DFT results

Mn<sub>2</sub>CoAl [P4mm, #99]; DFT-LDA (remark: doubtful: it includes the strain energy of another functional's geometry); ΔE<sub>f</sub> 0.10 eV per atom